With LDA, we obtain for ordered In$_{0.25}$Al$_{0.75}$P$_{0.75}$Sb$_{0.25}$ [Pmm2, orthorhombic] (+1.5% biaxial strain parallel to (001)) a lowest optical-branch frequency at the BZ center (negative for an imaginary mode) of 63.26 1/cm. Calculations on SrClBr [R-3m, rhombohedral] (+1% biaxial strain parallel to (11-20), zero out-of-plane strain) with HSE06 yield a calculated lowest direct bandgap of 6.116 eV. Calculations on Nb$_3$MoRu$_2$ [Cmmm, orthorhombic] with HISS yield a lowest optical-branch frequency at the BZ center (negative for an imaginary mode) of 130.0 1/cm. With EAM (force field), we obtain for PtPd$_6$Au [Fm-3m, cubic] (remark: without LO-TO splitting) a highest-frequency Γ mode without LO–TO splitting of 215 1/cm.